According to r2SCAN with semicore states, an In atom (bonded to 6 O at 2.07 to 2.39 Å) in amorphous ternary oxide containing indium and gallium in a mole ratio of 3 to 1 (defect-free, quenched sample 8) (remark: such values missed their lab check, which had only other elements; a learned potential made the glass) has a C_Q (e²qQ/h) of ¹¹⁵In of 308 MHz. According to LAK on r2SCAN geometries, an In atom (bonded to 5 O; to 6 O without the defect; 2.81 Å from the defect) at an O vacancy holding one H (charge -1; as H on metal; the missing O was bonded to 1 In, 2 Ga and 1 Zn; nearest metals Ga at 1.6 Å, Ga at 1.8 Å, Zn at 2.5 Å, In at 2.8 Å and Ga at 3.3 Å) in amorphous In-Ga-Zn oxide (In:Ga:Zn = 2:3:1) (remark: such values missed their lab check, which had only other elements; a learned potential made the glass; metals trap two of the electrons, and in HSE06 such forms are almost never as stable as charge +1) has a C_Q (e²qQ/h) of ¹¹⁵In of 229 MHz. According to r2SCAN, an In atom (bonded to 4 O; to 5 O without the defect; 3.30 Å from the defect) at interstitial H (charge -1; as a hydroxyl; nearest metals Zn at 2.5 Å, Zn at 2.6 Å, In at 2.8 Å, Ga at 2.9 Å and Zn at 3.1 Å) in low-density amorphous InGaZnO$_4$ (5.24 g/cm³) (remark: such values missed their lab check, which had only other elements; a learned potential made the glass; the structure isn't a minimum in HSE06; metals trap two of the electrons, and in HSE06 such forms are almost never as stable as charge +1) has a C_Q (e²qQ/h) of ¹¹⁵In of 210 MHz and an asymmetry η$_Q$ of the quadrupole coupling tensor of 0.76. At the LAK on r2SCAN geometries level, an In atom (bonded to 5 O at 2.04 to 2.21 Å) in amorphous ternary oxide containing indium and zinc in a mole ratio of 2 to 1 (defect-free, quenched sample 3) (remark: such values missed their lab check, which had only other elements; a learned potential made the glass) shows a C_Q (e²qQ/h) of ¹¹⁵In of 356 MHz. According to LAK on r2SCAN geometries, an In atom (with a share of the trapped electrons; neighbours O at 2.15, 2.15, 2.22 and 2.31 Å; H at 2.37 Å; nearest metal Ga at 2.74 Å; 2.03 Å from the defect) at an O vacancy holding one H (charge -1; as H on metal; the missing O was bonded to 1 In, 1 Ga and 2 Zn; nearest metals In at 2.0 Å, Zn at 2.0 Å, Zn at 2.1 Å, Ga at 2.2 Å and Zn at 3.4 Å) in amorphous multicomponent oxide with In, Ga and Zn cations in a mole ratio of 1:1:2 (remark: such values missed their lab check, which had only other elements; a learned potential made the glass; metals trap two of the electrons, and in HSE06 such forms are almost never as stable as charge +1) has a C_Q (e²qQ/h) of ¹¹⁵In of -237 MHz and an asymmetry η$_Q$ of the quadrupole coupling tensor of 0.18. At the r2SCAN with semicore states level, an In atom (bonded to 6 O at 2.08 to 2.31 Å) in amorphous ternary oxide containing indium and zinc in a mole ratio of 1 to 2 (defect-free, quenched sample 6) (remark: such values missed their lab check, which had only other elements; a learned potential made the glass) shows a C_Q (e²qQ/h) of ¹¹⁵In of 198 MHz. According to HSE06 on r2SCAN geometries, an In atom (bonded to 6 O; 3.33 Å from the defect) at interstitial H (charge -1; as H on metal; nearest metals Ga at 1.6 Å, In at 2.8 Å, In at 3.1 Å, In at 3.3 Å and Ga at 3.3 Å) in amorphous In-Ga-Zn oxide (In:Ga:Zn = 4:1:1) (remark: such values missed their lab check, which had only other elements; a learned potential made the glass; usually not the lowest form at this charge) has a C_Q (e²qQ/h) of ¹¹⁵In of 215 MHz. At the r2SCAN with semicore states level, an In atom (bonded to 5 O at 2.08 to 2.34 Å) in amorphous multicomponent oxide with In, Ga and Zn cations in a mole ratio of 5:1:6 (defect-free, quenched sample 7) (remark: such values missed their lab check, which had only other elements; a learned potential made the glass) shows a C_Q (e²qQ/h) of ¹¹⁵In of 268 MHz.